Simulation summary

A surface Ru atom (bonded to 9 Ru, and to C of the adsorbate; level with the adsorbate-free surface's top heavy atom; one of 4 alike) beside reacted Pt(MeCp)Me3 (split into C2H6Pt (on Ru), C6H7 (on Ru) and CH3 (on Ru)) on adsorbate-free Ru(0001) (at a coverage of 0.99/nm²) was studied in RPBE ΔSCF on r2SCAN+rVV10 geometries (remark: its lab check passed, but had no case like this; other products may be lower), where its Ru 3d5/2 core-level binding energy (CLBE, Fermi-level reference, aligned to one measured peak) equals 279.73 eV and its ΔBE(Ru 3d5/2) vs. the substrate peak equals -0.26 eV.